| compound | space group | theory | atomic volume [Å³/atom] |
|---|---|---|---|
| Cr3CAs | I4/mcm | r2SCAN | 11.9 |